Computed values

- bare (-111) surface of monoclinic HfO2, C atom (bonded to 2 F and C, and to O of the surface) of intact adsorbed hexafluorobutadiene, at a coverage of 0.76/nm²: HSE06 ΔSCF on r2SCAN+rVV10 geometries (remark: not checked against measurements; at best metastable, as a reacted form is lower) C 1s CLS vs. the C site with 2 F and one C as bonded neighbors in gas-phase C4F6 0.46 eV
- trinickel silicide (No. 221), aluminum diffusion via vacancies, substitutional on the Ni site, paired with V_Ni: PBEsol on r2SCAN geometries (remark: the same calculation in r2SCAN missed its lab check; an upper bound) Q at fixed vacancy concentration 0.98 eV
- ditungsten nitride (No. 141), free-standing [100] nanowire (d = 0.46 nm), 6-atom W4N2 repeat unit: r²SCAN (remark: this method missed its lab check on elements' work functions; magnetic here, unlike the bulk, perhaps spuriously) WF 3.45 eV
- β phase of the c(4×4) reconstruction of clean AlAs(001), reaction P2(g) → P2* (adsorption of a growth species), simulation box cross-sectional area: 1.28 nm2: RPBE//r2SCAN+rVV10 (remark: not checked against measurements; a bond of the slab itself opens) E_adsorption (negative means bound) -0.10 eV
- surface step Ir(acac)(CO)2* → Ir(CO)2* + acac* on the iridium (211) surface predosed with 7.7 O per nm², 1.82 nm² cell, acac: acetylacetonate: r2SCAN+rVV10//rev-vdW-DF2 (remark: the same calculation in rev-vdW-DF2 missed its lab check on clean surfaces' barriers; an adsorbed state may be short-lived; it may split as it lands) transition-state energy relative to the adsorbed reactant 0.85 eV
- rutile-structured SnO2(110) after surface fluorination to 9.3 F/nm², reaction Sn* + 4 F* + 2 CH3OH(g) → Sn vacancy + SnF2(OCH3)2(g) + 2 HF(g) at a top Sn atom (originally bonded to 5 O and 1 F), periodic surface cell, 1.29 nm² in area: r2SCAN+rVV10 (remark: this method missed its lab check on which materials etch; sensitive to the slab's thickness) ΔE_rxn per atom removed (overall reaction) 6.45 eV
- amorphous 2:1:2 indium-gallium-zinc oxide, O atom (bonded to 2 In and 1 Zn; 3.13 Å from the defect) at an O vacancy (charge 0; the missing O was bonded to 3 In and 1 Zn; nearest metals In at 1.7 Å, Zn at 1.8 Å, In at 2.1 Å, In at 2.6 Å and Zn at 3.5 Å): LAK on r2SCAN geometries (remark: such values missed their lab check; a learned potential made the glass) ¹⁷O C_Q 2.82 MHz
- gaseous IrO2F2, name: difluorodioxoiridium: binary-encounter-Bethe (BEB) theory on G0W0 levels//ωB97X-D3(BJ) (remark: not checked against measurements) ionization rate constant Kiz for Maxwellian electrons at Te = 2 eV 7.1e-17 m³/s, ionization rate constant Kiz for Maxwellian electrons at Te = 3 eV 8.2e-16 m³/s, ionization rate constant Kiz for Maxwellian electrons at Te = 5 eV 7.3e-15 m³/s, ionization rate constant Kiz for Maxwellian electrons at Te = 10 eV 5e-14 m³/s
- fluorinated anatase TiO2(101) surface holding 5.2 bridging and 5.2 terminal F per nm², Cl atom (in Cl2MoO2; bonded to Mo; one of 2 alike) of reacted MoO2Cl2 (turned into Cl2FMoO2 (with F from the slab, on F and Ti)), at a coverage of 0.86/nm²: HSE06 ΔSCF on r2SCAN+rVV10 geometries (remark: not checked against measurements; other products may be lower) chemical shift ΔEb of the chlorine 2p3/2 binding energy relative to chlorine bonded to molybdenum in MoO2Cl2 vapour -0.99 eV
- amorphous oxide of Ga and Zn in the atomic ratio 1:2, O atom (neighbours Zn at 1.85 Å (which has 3 O), Ga at 1.87 Å (4 O), Ga at 1.91 Å (4 O); 1.99 Å from the defect) at an O vacancy (charge +2; the missing O was bonded to 1 Ga and 2 Zn; nearest metals Zn at 1.8 Å, Ga at 1.9 Å, Zn at 2.2 Å, Ga at 3.1 Å and Zn at 3.4 Å), 1 eV line broadening, absolute energy scale set by the measured peak of ZnO: r2SCAN with a full core hole (remark: such values missed their lab check; a learned potential made the glass; includes a lasting rearrangement of the glass) O K-edge onset energy (σ = 0.25 Mb) 532.35 eV, intensity-weighted mean energy of the O K-edge absorption (528–548 eV) 538.83 eV, energy of the 1st of 2 peaks in the oxygen K-edge X-ray absorption spectrum 533.6 eV, position of the 2nd of 2 oxygen K-edge absorption peaks 537.3 eV
- [Ru(H2O)6]³⁺(aq) + C6H18N4(aq) ⇌ [Ru(C6H18N4)(H2O)2]³⁺(aq) + 4 H2O, ligand, in any protonation state: triethylenetetramine: r2SCAN-D4/SMD//B3LYP-D4 with no outer waters (remark: the same calculation in ωB97M-V/SMD missed its lab check; the method's mean absolute error on like measurements is 10.1 log units) log K for binding at 25 °C 55.5
- cristobalite-like GeSe2 (I-42d), Ag on Ge's site: DD-RSH-CAM (remark: this charge state isn't settled) nearest-neighbour Ag–Se distance, charge state 0 2.52 angstrom, Ag dopant offset from the lattice site at q = 0 1.87 angstrom, nearest-neighbour Ag–Se distance, charge state -1 2.51 angstrom, Ag dopant offset from the lattice site at q = -1 1.73 angstrom, nearest-neighbour Ag–Se distance, charge state -2 2.58 angstrom, Ag dopant offset from the lattice site at q = -2 0.03 angstrom
- Si-doped Σ19(331)[1-10] symmetric tilt GB of fcc Al, A = 0.87 nm² per solute: r²SCAN (remark: this method missed its lab check) solute segregation energy to the lowest-energy site from a substitutional site in bulk Al (negative if bound) -0.34 eV
- Ru (Fm-3m), in shear on (111) along [1-10], other stresses relaxed: r²SCAN ΔV/V0 at shear strain γ = 1.4% 0.0 %, ΔV/V0 at shear strain γ = 3.5% 0.0 %, ΔV/V0 at shear strain γ = 7% 0.2 %
- amorphous oxide of In and Zn in the atomic ratio 1:5, O atom (bonded to 4 Zn; 3.62 Å from the defect) at interstitial H (charge -1; as H on metal; nearest metals Zn at 1.7 Å, In at 1.9 Å, In at 2.8 Å, Zn at 2.8 Å and Zn at 2.9 Å): r²SCAN (remark: such values missed their lab check; a learned potential made the glass; usually not the lowest form at this charge; the sign means little, as η is near 1) ¹⁷O C_Q 0.63 MHz, EFG asymmetry parameter η 0.99
- periclase (magnesium oxide), chromium replacing magnesium, charge +2, spin 1, about C2h symmetry, nucleus: O with 6 Mg at 2.09 to 2.12 Å, 3.62 Å from the atom with the most spin, mean of 4 alike: r2SCAN on HSE06 geometries (remark: in a test radical the isotropic part was over 25% off the all-electron value) isotropic hyperfine parameter a for ¹⁷O -0.11 MHz, ¹⁷O dipolar hyperfine coupling T (A∥ = a_iso + 2T) -0.17 MHz
- OH-terminated α-cristobalite SiO2(101) bearing 4.9 single Si–OH groups per square nanometer, surface O atom (bonded to Si, and to Ga of the adsorbate; 0.3 Å below the adsorbate-free surface's top heavy atom) beside the adsorbed product of the step O-GaCl2* + H → O-GaCl* + HCl (earlier: GaCl3 monomer binds at O-H and loses Cl as HCl), at a coverage of 0.61/nm²: r2SCAN ΔSCF on r2SCAN+rVV10 geometries (remark: its lab check passed, but had no case like this; the product may have lower forms) O 1s binding energy (referenced to the vacuum level of the adsorbate-free surface, calibrated to one measured line) 536.76 eV, ΔEB(O 1s) relative to the substrate line -1.22 eV, O 1s core-level shift excluding final-state screening, relative to the same line of the substrate -0.63 eV, O 1s final-state shift vs. the substrate line -0.59 eV
- a-HfO2 on a-In2O3, O atom (bonded to 4 In at 2.10 to 2.17 Å; 3.0 Å from the defect's centre; 2.4 Å into the amorphous In2O3 from the interface) at an O vacancy with added N (charge -1; at the interface) in a stack: PBEsol ΔSCF on HSE06 geometries (remark: atoms' shifts narrowly missed their lab check; one small model of the interface) change in the same atom's O 1s binding energy on introducing the defect -0.22 eV, initial-state contribution to the O 1s core-level shift relative to the same atom without the defect -0.22 eV, ΔEB^final(O 1s), screening term only, vs. the same atom without the defect 0.00 eV
- amorphous In-Zn oxide (In:Zn = 5:1), In atom (bonded to 6 O; 3.73 Å from the defect) at an O vacancy (charge +2; the missing O was bonded to 1 In and 2 Zn; nearest metals In at 2.2 Å, Zn at 2.3 Å, Zn at 2.5 Å, In at 3.2 Å and In at 3.7 Å): HSE06 on r2SCAN geometries (remark: such values missed their lab check, which had only other elements; a learned potential made the glass) ¹¹⁵In quadrupolar coupling constant C_Q -257 MHz
- N on Si's site with added H near the interface of pseudomorphic Si0.75Ge0.25 on Si(001), 0.3 angstroms inside the Si0.75Ge0.25 from interface 1: HSE (remark: one site in one model; not checked against measurements) binding energy of H relative to a free H atom (positive if bound), charge state +1 before and after binding 2.30 eV, binding energy of H relative to a free H atom (positive if bound), charge state -1 before and after binding 1.98 eV
- HZO (No. 7), yttrium replacing zirconium, spin state with total moment 1 μB for defect charge 0 and 0 μB for defect charge -1: HSE06 + one-dimensional multiphonon theory (remark: the same atoms are lower as another defect; the host also self-traps holes; from an extrapolated curve; near or past the s-wave limit, so it only shows fast capture; such values missed their lab check badly, and real capture can be far faster) direct nonradiative multiphonon hole capture cross section at T = 300 K, initial charge state -1 1.1e-13 cm², direct nonradiative multiphonon hole capture cross section at T = 150 K, initial charge state -1 1.7e-13 cm², direct nonradiative multiphonon hole capture cross section at T = 450 K, initial charge state -1 8.5e-14 cm², Cp (300 K, direct multiphonon capture, defect charge q = -1 before capture) 8.2e-07 cm³/s, thermal activation energy of σp near 300 K, hole capture by the defect in charge state -1 -0.02 eV
- AuAl2 (Fm-3m), Re on Al's site: optB86b-vdW on r2SCAN geometries (remark: not checked against measurements; a moment differs between the k-meshes) dissolution energy of Re with elemental bulk Re and Al as reference states 3.40 eV
- hydrogenated amorphous silicon carbonitride (SiCN:H) with 39% H (modelled as Si36N22C28H54), one CO2 molecule, at one cell's bottleneck, in a ring of 14 Si, 8 C and 6 N atoms, centred 1.98 Å from the nearest atom of the undisturbed glass, closest contact O to H 2.27 Å: r2SCAN+rVV10 (remark: not checked against measurements; the glass is a bond-switching model; for the intact gas, which may also react with the glass) activation energy for permeation, from the gas phase to the top of the easiest path through the glass 0.18 eV, bottleneck energy of the easiest diffusion path through the glass, relative to the most stable site 0.66 eV, ZPVE contribution to the permeation energy barrier 0.03 eV
- excess P atom in non-crystalline Ru70Ta30, geometry-optimized from the largest cavities, site average: RPBE on r2SCAN geometries (remark: the same calculation in r2SCAN missed its lab check; a learned potential made the glass; single hops understate the barrier to diffusion) activation energy of the lowest-barrier elementary jump 1.07 eV